Computed values

Crystal	Case	Theory	Remark	Result
the reaction NbCp(CO)4* + H* → Nb(CO)4* + CpH* on Si-terminated NbSi2(10-12)	-	harmonic transition-state theory on optB88-vdW//rev-vdW-DF2	the same calculation in rev-vdW-DF2 missed its lab check on barriers; the saddle is only one stage's, and another may be higher; the barrier may be far too high, as the path may not begin at the reactant's lowest pose; DFT didn't follow the whole path	log10 of the forward reaction rate per site in s⁻¹ at unit coverages and 200 °C -4.8; log10 of the forward reaction rate per site in s⁻¹ at unit coverages and 300 °C -1.5; log10 of the forward reaction rate per site in s⁻¹ at unit coverages and 400 °C 0.8
CHCCHCO(ads) → CHCCH(ads) + CO(ads) on Rh(111)	-	harmonic transition-state theory on rev-vdW-DF2	this method missed its lab check on barriers	log10 k_fwd (s⁻¹) at 200 °C 6.8; log10 k_fwd (s⁻¹) at 300 °C 8.1; log10 k_fwd (s⁻¹) at 400 °C 9.0; log₁₀(k_−1/s⁻¹), reverse step, per site with θ = 1 for each reacting adsorbate, T = 300 °C 0.3; log10 of the fraction of gas-phase collisions with the surface that lead to reaction at 300 °C 0.0
the reaction Ta(N(CH3)2)(NH3)* → Ta(N(CH3)2)* + NH3* on N-terminated ε-TaN(10-11)	-	harmonic transition-state theory on rev-vdW-DF2	this method missed its lab check on barriers	log10 k_fwd (s⁻¹) at 200 °C 4.6; log10 k_fwd (s⁻¹) at 300 °C 6.0; log10 k_fwd (s⁻¹) at 400 °C 7.0; log₁₀(k_−1/s⁻¹), reverse step, per site with θ = 1 for each reacting adsorbate, T = 300 °C 3.0
reaction MoCp(CO)2(NO)* → Mo(cyclo[CCHCHCHCH])(CO)2(NO)* + H* on Mo(110)	-	harmonic transition-state theory on r2SCAN+rVV10//rev-vdW-DF2	the same calculation in rev-vdW-DF2 missed its lab check on barriers; it probably has a faster way to split	log10 k_fwd (s⁻¹) at 200 °C -7.8; log10 k_fwd (s⁻¹) at 300 °C -4.2; log10 k_fwd (s⁻¹) at 400 °C -1.7; log10 of the fraction of gas-phase collisions with the surface that lead to reaction at 300 °C 0.0
CH₃C(CH₂)CH₃* → CH₃C(CH₂)CH₂* + H* on the Al-terminated θ-CuAl₂(001) surface	-	harmonic transition-state theory on r2SCAN+rVV10//rev-vdW-DF2	the same calculation in rev-vdW-DF2 missed its lab check on barriers	log10 k_fwd (s⁻¹) at 200 °C 1.2; log10 k_fwd (s⁻¹) at 300 °C 3.4; log10 k_fwd (s⁻¹) at 400 °C 5.0; log₁₀(k_−1/s⁻¹), reverse step, per site with θ = 1 for each reacting adsorbate, T = 300 °C 5.2; log10 of the fraction of gas-phase collisions with the surface that lead to reaction at 300 °C -4.2
the reaction CCN* → CN* + C* on Al/Ni-terminated NiAl(110)	-	harmonic transition-state theory on r2SCAN+rVV10//rev-vdW-DF2	the same calculation in rev-vdW-DF2 missed its lab check on barriers	log10 k_fwd (s⁻¹) at 200 °C -0.2; log10 k_fwd (s⁻¹) at 300 °C 2.1; log10 k_fwd (s⁻¹) at 400 °C 3.8; log₁₀(k_−1/s⁻¹), reverse step, per site with θ = 1 for each reacting adsorbate, T = 300 °C -1.5
reaction Ir(hfac)(CO)2* → Ir(CF3C(O)CC(CF3)O)(CO)2* + H* on Ir(211)	hfac: hexafluoroacetylacetonate	harmonic transition-state theory on r2SCAN+rVV10//rev-vdW-DF2	the same calculation in rev-vdW-DF2 missed its lab check on barriers	log10 k_fwd (s⁻¹) at 200 °C -1.8; log10 k_fwd (s⁻¹) at 300 °C 0.9; log10 k_fwd (s⁻¹) at 400 °C 2.8; log₁₀(k_−1/s⁻¹), reverse step, per site with θ = 1 for each reacting adsorbate, T = 300 °C -1.6; log10 of the fraction of gas-phase collisions with the surface that lead to reaction at 300 °C 0.0
splitting of adsorbed SiI₂N(C(CH₃)(NCH₃))(CH₃) into surface-bound SiI₂ and N,N'-dimethylacetamidinate fragments on the NiSi₂(111) face terminated by silicon	Me-amd: N,N'-dimethylacetamidinate	harmonic transition-state theory on RPBE//rev-vdW-DF2	a reactant or product has no intact minimum	log10 k_fwd (s⁻¹) at 200 °C 6.9; log10 k_fwd (s⁻¹) at 300 °C 8.0; log10 k_fwd (s⁻¹) at 400 °C 8.7